PET-OMAD-S (machine-learned potential) run on trigonal Bi2CaMg2 (P-3m1, no. 164) finished: wavenumber of the lowest-lying optical phonon at the Brillouin zone centre (negative if imaginary) = 57.94 cm-1
GGA-PBEsol run on tetragonal CdSeSnTe (P4/mmm, no. 123), on the lattice of SnGeSeTe finished: wavenumber of the lowest-lying optical phonon at the Brillouin zone centre (negative if imaginary) = -39.95 cm-1
CHGNet 0.3.0 (machine-learned potential) run on tetragonal La2CoO4 (I4/mmm) finished: wavenumber of the lowest-lying optical phonon at the Brillouin zone centre (negative if imaginary) = 83.26 cm-1
GGA-PBEsol run on rhombohedral AgBiIP (R3m, no. 160) finished: wavenumber of the lowest-lying optical phonon at the Brillouin zone centre (negative if imaginary) = 56.88 cm-1
PET-MAD-S 1.6 (machine-learned potential) run on In2GaAl2Sb5 (R3m) finished: wavenumber of the lowest-lying optical phonon at the Brillouin zone centre (negative if imaginary) = 28.17 cm-1
r2SCAN meta-GGA run on cubic NbO3Sr (Pm-3m, no. 221), at 20 GPa finished: wavenumber of the lowest-lying optical phonon at the Brillouin zone centre (negative if imaginary) = 138.1 cm-1
PET-OMAD-S (machine-learned potential) run on hexagonal AsHg6P (P-6m2, no. 187) finished: wavenumber of the lowest-lying optical phonon at the Brillouin zone centre (negative if imaginary) = -105.7 cm-1
SevenNet-l3i5 (machine-learned potential) run on cubic HfRh3 (Pm-3m, no. 221), -1.2% biaxial strain in the (001) plane finished: wavenumber of the lowest-lying optical phonon at the Brillouin zone centre (negative if imaginary) = 91.88 cm-1
MACE-MPA-0+D3(BJ) (machine-learned potential) run on trigonal HfS3SeZr (P3m1, no. 156), +1.2% biaxial strain in the (0001) plane finished: wavenumber of the lowest-lying optical phonon at the Brillouin zone centre (negative if imaginary) = 22.45 cm-1
GFN1-xTB (tight binding) run on rhombohedral Ge3Si (R3m, no. 160), -0.75% biaxial strain in the (0001) plane finished: wavenumber of the lowest-lying optical phonon at the Brillouin zone centre (negative if imaginary) = 56.68 cm-1
PET-OMat-S (machine-learned potential) run on tetragonal Ca2CrNiO6 (P4/mmm, no. 123) finished: wavenumber of the lowest-lying optical phonon at the Brillouin zone centre (negative if imaginary) = -292.9 cm-1
r2SCAN meta-GGA run on cubic Ru2TaTi (Fm-3m, no. 225) finished: wavenumber of the lowest-lying optical phonon at the Brillouin zone centre (negative if imaginary) = 164.7 cm-1
GGA-PBE run on SbRb3 (Fm-3m), on the lattice of SbK3 finished: wavenumber of the lowest-lying optical phonon at the Brillouin zone centre (negative if imaginary) = 57.47 cm-1, refractive index difference ne − no = 0.000
SevenNet-0 (machine-learned potential) run on monoclinic Ge4Ni2PdPt (Pm, no. 6) finished: wavenumber of the lowest-lying optical phonon at the Brillouin zone centre (negative if imaginary) = 58.41 cm-1
r2SCAN meta-GGA run on SiGe (P-6m2) finished: wavenumber of the lowest-lying optical phonon at the Brillouin zone centre (negative if imaginary) = 77.07 cm-1
GFN1-xTB (tight binding) run on orthorhombic Al4As5Ga (Imm2, no. 44) finished: wavenumber of the lowest-lying optical phonon at the Brillouin zone centre (negative if imaginary) = 53.43 cm-1
GGA-PBE run on SiO2 (P6322) finished: wavenumber of the lowest-lying optical phonon at the Brillouin zone centre (negative if imaginary) = -43.28 cm-1
PBE+D3(BJ) run on 2H-silicon carbide (P6_3mc, no. 186), +1.5% biaxial strain in the (0001) plane finished: wavenumber of the lowest-lying optical phonon at the Brillouin zone centre (negative if imaginary) = 262.2 cm-1
PET-OMAD-S (machine-learned potential) run on trigonal BaBi2HgSr (P3m1, no. 156) finished: wavenumber of the lowest-lying optical phonon at the Brillouin zone centre (negative if imaginary) = 51.93 cm-1
GGA-PBEsol run on tetragonal AlGa2InP4 (P-4m2, no. 115), +4.5% uniaxial strain along [001], other dimensions held finished: wavenumber of the lowest-lying optical phonon at the Brillouin zone centre (negative if imaginary) = 69.44 cm-1
EAM (force field) run on orthorhombic Co3NiPdPt (Pmm2, no. 25) finished: wavenumber of the lowest-lying optical phonon at the Brillouin zone centre (negative if imaginary) = 65.78 cm-1
GGA-PBEsol run on rhombohedral AsInNi2O6 (R3, no. 146), on the lattice of InSbNi2O6 finished: wavenumber of the lowest-lying optical phonon at the Brillouin zone centre (negative if imaginary) = 132.7 cm-1
DFT-LDA run on trigonal AsBe2I (P3m1, no. 156) finished: wavenumber of the lowest-lying optical phonon at the Brillouin zone centre (negative if imaginary) = 52.25 cm-1
GGA-PBE run on rhombohedral BGaP2 (R3m, no. 160), -2% biaxial strain in the (0001) plane finished: wavenumber of the lowest-lying optical phonon at the Brillouin zone centre (negative if imaginary) = 125.9 cm-1